{"formula": "ZnIn₂S₄", "case": "nanosheet, +1.5% uniaxial strain along a shortest lattice vector", "xc": "PBE", "remark": "doubtful", "work function [eV]": 6.76}